r²SCAN+rVV10 run on (101)-oriented alpha-cristobalite SiO₂ with 4.9 Q3 Si-OH surface sites per nm², band of the Si-O stretch of O bonded to Hf and Si (mixed with the Hf-O stretch of O bonded to Hf and Si; one mode per cell) at the reacting site after the step Hf-O-H* + Hf(NMe2)4 → Hf-O-Hf(NMe2)3* + HNMe2 (earlier: HfCl4 binds at O-H and loses Cl as HCl, then H2O replaces the grafted group's Cl with OH, releasing HCl (three times)), lateral cell size 1.6 nm² (remark: the product may have lower forms) finished: average interatomic distance in the bonds that stretch = 1.609 Å, bond-projected interatomic force constant in Cartesian coordinates = 26.0 eV/Å², contrib. of named motion to band = 51 %